When a rhombohedral Bi₃Se₄(0001)/tetragonal Sr₃Ti₂O₇(001) stack is calculated with r2SCAN+rVV10 with HSE06 band edges (remark: this method failed a lab check: a barrier's change between two metals on one substrate), the Schottky barrier Φ_n is 2.73 eV and the Schottky barrier Φ_p is 0.722 eV. When rhombohedral Al₂O₃(0001) on a cubic GaAs(111)B substrate is calculated with r2SCAN+rVV10 with HSE06 band edges, the hole barrier from the film into the substrate is -2.91 eV and the electron barrier from the substrate into the film is 3.99 eV. When the interface of GaAs with Al2O3 is measured, the valence band offset is 3.67 eV (GaAs's edge is the higher, film, HR-XPS core-level) and the conduction band offset is 2.09 eV (Al2O3's edge is the higher, (100) face, ALD film on S-passivated n-GaAs, XPS and energy loss). When monolayer Bi2Se3 on CoSi2(110) is calculated with r2SCAN+rVV10 (remark: the sheet didn't stay whole), the unrelaxed interfacial cleavage energy is 1.56 J/m^2, the interlayer distance is 2.26 Å, the contact work function is 4.99 eV and the vacuum level shift on adding the 2D layer is 0.00347 eV. We ran HSE06 + spin-orbit coupling on the interface of In₀.₁₈₇₅Al₀.₁₂₅Ga₀.₆₈₇₅As with Al₀.₃₁₂₅Ga₀.₆₈₇₅As₀.₈₁₂₅P₀.₁₈₇₅ on a (001) GaAs substrate and found that its electron barrier from the first layer into the second layer is 0.383 eV, its hole barrier from the first layer into the second layer is 0.252 eV, its theoretical bandgap of the first layer is 1.23 eV and its theoretical bandgap of the second layer is 1.86 eV. We ran r2SCAN+rVV10 with HSE06 band edges on a hexagonal Sr(0001)/cubic K₂SiF₆(111) stack (remark: this method failed a lab check: a barrier's change between two metals on one substrate) and found that its Schottky barrier Φ_n is 2.05 eV and its Schottky barrier Φ_p is 8.16 eV. We ran dielectric-dependent PBE0 on amorphous Hf2La2O7 on GaN (remark: a learned potential made the glass) and found that its theoretical band gap of the dielectric is 5.77 eV. When fluorite ThO₂(110) on a fluorite CaF₂(110) substrate, coincidence cell 2 is calculated with r2SCAN+rVV10 with HSE06 band edges, the hole barrier from the film into the substrate is 2.77 eV and the electron barrier from the substrate into the film is -0.687 eV. We ran a dielectric-dependent hybrid + spin-orbit coupling on the interface of β-Ga₁.₇₅In₀.₂₅O₃ with β-Al₁.₂₅In₀.₂₅Ga₀.₅O₃ on a (010) β-Ga₂O₃ substrate (remark: this method failed a lab check: barrier for holes) and found that its hole barrier from the first layer into the second layer is 0.101 eV. We ran r2SCAN+rVV10 on cubic CrN(100) on a cubic InP(100) substrate and found that its work of separation is 1.18 J/m^2, its shortest interfacial contact distance is 2.23 Å and its interfacial dipole shift is -0.244 eV. We ran r2SCAN+rVV10 with HSE06 band edges on monoclinic Nb₂O₅(100) on a hexagonal BeO(0001)B substrate, coincidence cell 3 and found that its hole barrier from the film into the substrate is 0.567 eV and its electron barrier from the substrate into the film is -4.92 eV. We ran r2SCAN+rVV10 on the 2D heterostructure HfSe₃/GeBi₂Te₄ and found that its interlayer binding energy is 15.5 meV/Å², its interlayer distance is 3.62 Å and its dipole-induced potential step at the interface is -0.0436 eV. We ran r2SCAN+rVV10 on L10 MnPt(101) on a hcp Os(0001) substrate and found that its work of separation is 4.91 J/m^2, its shortest interfacial contact distance is 2.73 Å and its interfacial contact potential is -0.415 eV. When bilayer Mg₂Al₂Se₅ is calculated with r2SCAN+rVV10, the interfacial normal stiffness is 36.8 GPa/nm, the shear stiffness per unit area is 9.60 GPa/nm and the vertical gap between the layers' outermost atomic centres is 3.35 Å. When CuZn(110) on N-ended TaN(11−21) (ε-TaN structure) is calculated with r2SCAN+rVV10, the work of separation is 2.10 J/m^2, the work of adhesion (capped at twice the metal surface energy) is 2.10 J/m^2, the wetting angle θ is 72.6 deg and the interfacial distance is 1.27 Å. We ran r2SCAN+rVV10 with HSE06 band edges on the 2D heterostructure phosphorene/SiH (remark: this method failed a lab check: barrier for holes) and found that its hole barrier from the bottom layer into the top layer is -0.138 eV. We ran r2SCAN+rVV10 on rhombohedral Bi(011̄5) on a PbFCl-type BaHCl(001) substrate (remark: this method failed a lab check: work of separation) and found that its work of separation is 0.236 J/m^2. We ran r2SCAN+rVV10 with HSE06 band edges on a hexagonal Hf₂S(0001)/rhombohedral ZnPdF₆(0001) stack (remark: this method failed a lab check: a barrier's change between two metals on one substrate) and found that its Schottky barrier Φ_n is 0.416 eV and its Schottky barrier Φ_p is 3.49 eV. When δ′-LiAl₃ [Pm3̄m] is calculated with DFT-r2SCAN, the K_0 is 70 GPa. We ran DFT-r2SCAN on orthorhombic Y₃MnC₃ [Cmcm] and found that its total magnetic moment per atom is 0.00 μB per atom. When MgCuGa [Amm2] is calculated with DFT-r2SCAN, the weight gain in the first step of magnesium uptake is 15.4 %. When P42/nmc Zn3P2(100) on P-4m2 HgCdTe2(100) [zincblende (110)] is calculated with r2SCAN+rVV10, the work of separation is 0.619 J/m^2, the shortest interfacial contact distance is 2.50 Å and the interfacial dipole shift is 0.343 eV. When a delafossite PtCoO₂(011̄2)/stannite Cu₂CdSnTe₄(101) stack is calculated with r2SCAN+rVV10 with HSE06 band edges (remark: this method failed a lab check: a barrier's change between two metals on one substrate), the Schottky barrier Φ_n is 0.160 eV and the Schottky barrier Φ_p is 0.352 eV. We ran r2SCAN+rVV10 on cubic NdSe(100) on a hexagonal SrAs(101̄0) substrate (remark: this method failed a lab check: work of separation) and found that its work of separation is 0.988 J/m^2. We ran HSE06 + spin-orbit coupling on In0.3125Al0.6875As0.1875P0.8125/GaAs on GaAs(110) and found that its electron barrier from the first layer into the second layer is -0.0738 eV, its hole barrier from the first layer into the second layer is -0.725 eV, its theoretical bandgap of the first layer is 2.10 eV and its theoretical bandgap of the second layer is 1.30 eV.